First-principles data

| Crystal | Space group | Theory | Theoretical Eg^dir (G0W0+SOC) [eV] | Theoretical difference between the direct and fundamental band gaps (G0W0+SOC) [eV] |
|---|---|---|---|---|
| Cs2TlF5 | C2/m | G0W0@r2SCAN (with r2SCAN's spin-orbit coupling added) | 6.81 | 0.00 |